First-principles data

baddeleyite-type hafnium dioxide, v<sub>O</sub>–v<sub>O</sub>, charge -3, spin 1/2, on the O site with 4 Hf at a mean 2.20 Å and the O site with 4 Hf at a mean 2.20 Å, about Ci symmetry, nucleus: Hf with 7 O at 2.06 to 2.26 Å, 3.37 Å from the atom with the most spin, mean of 2 alike by r2SCAN on HSE06 geometries (remark: hardly checked against measurements for such a metal; the orbital term is left out, and may be large; the isotropic part lacks core polarization) → A<sub>iso</sub>(¹⁷⁷Hf) 10.4 MHz, axial part (A∥ − A<sub>iso</sub>)/2 of the ¹⁷⁷Hf hyperfine tensor -0.18 MHz